PbTi2C [P63/mmc], (0001) top surface, current in that plane and perpendicular to [11-20], single crystal with fully diffuse surfaces by r2SCAN + a Boltzmann size-effect model (remark: not checked against measurements; its bulk resistivity comes from a calculation that missed its lab check) → square-wire resistivity at 295 K (5 nm wide) 28.1 μΩ cm, square-wire resistivity at 295 K (10 nm wide) 21.4 μΩ cm, square-wire resistivity at 295 K (20 nm wide) 17.9 μΩ cm
Cu2SrSi2 [I4/mmm], (100) top surface, current in that plane and perpendicular to [010], single crystal with fully diffuse surfaces by r2SCAN + a Boltzmann size-effect model (remark: not checked against measurements; its bulk resistivity comes from a calculation that missed its lab check) → square-wire resistivity at 295 K (5 nm wide) 24.7 μΩ cm, square-wire resistivity at 295 K (10 nm wide) 16.2 μΩ cm, square-wire resistivity at 295 K (20 nm wide) 11.8 μΩ cm
Cu2Sc [I4/mmm], averaged over orientations, single crystal with fully diffuse surfaces by r2SCAN + a Boltzmann size-effect model (remark: not checked against measurements; its bulk resistivity comes from a calculation that missed its lab check) → square-wire resistivity at 295 K (5 nm wide) 41.4 μΩ cm, square-wire resistivity at 295 K (10 nm wide) 26.9 μΩ cm, square-wire resistivity at 295 K (20 nm wide) 19.6 μΩ cm, square-wire resistivity at 295 K (50 nm wide) 15.3 μΩ cm
L12 ScPd3 [Pm-3m], (001) top surface, current along [100], single crystal with fully diffuse surfaces by r2SCAN + a Boltzmann size-effect model (remark: not checked against measurements; its bulk resistivity comes from a calculation that missed its lab check) → square-wire resistivity at 295 K (5 nm wide) 27.0 μΩ cm, square-wire resistivity at 295 K (10 nm wide) 19.0 μΩ cm, square-wire resistivity at 295 K (20 nm wide) 14.9 μΩ cm